Calculated properties

UCoGa₅ (P4/mmm); r2SCAN; Co–Ga nearest-neighbor distance: 2.46 Å; minimum Ga–Ga interatomic distance: 2.56 Å; U–Ga nearest-neighbor distance: 2.98 Å
Sc4PdGa3 (P4/mmm); r2SCAN; Sc–Pd nearest-neighbor distance: 2.85 Å; Sc–Ga nearest-neighbor distance: 2.89 Å